Simulation summary

- RbH (space group #225), fixed KH cell: GGA-PBE direction-averaged hole mass mh (harmonic mean) 0.753 m₀
- CoPd3 (space group #123), fixed CoNi3 cell: WC near-Fermi-level density of states (DOS, window half-width ≈ 0.2 eV) 1.262 states/eV per atom, average Fermi velocity 2.941 10⁵ m/s, spin polarization near EF -13.76 %, largest atomic spin magnetic moment 1.039 μ_B [observed: unstrained CoPd3 (phase not stated): ordered moment = 2 μB (for Co, neutron diffraction)]
- ZrMoC2 (space group #166): GGA-PBE lattice parameter along the a axis 3.189 Å, cell length c 15.67 Å, D_calc 7.626 g cm⁻³, average nearest-neighbor distance 2.235 Å, shortest center-to-vertex distance in the Zr coordination polyhedron 2.303 Å, maximum first-shell bond length around zirconium 2.303 Å
- Co4GeSi3 (space group #146), +2% strain along the [1-100] axis, no transverse cell relaxation: GGA-PBE calculated bandgap energy 0.00 eV
- Ti2SiTe6 (space group C2/m), -2% biaxial strain in the (001) plane: r²SCAN+rVV10 near-Fermi-level density of states (DOS, window half-width ≈ 0.2 eV) 0.422 states/eV per atom
- pyrite-type ZnSe2: PBE+D3(BJ) Hill shear modulus 31.56 GPa, aggregate Young's modulus Y (VRH) 81.90 GPa, C11 97.44 GPa, C12 52.51 GPa, C44 39.62 GPa
- MgCd2ZnS4 (space group #6), (001)-plane biaxial strain: +1.2%: HSE06@PBE calculated bandgap energy 2.65 eV
- ZrS2, nanosheet, biaxial strain ε∥ = -1%: GGA-PBE wavenumber of the lowest-lying optical phonon at the Brillouin zone centre (negative if imaginary) 148.2 1/cm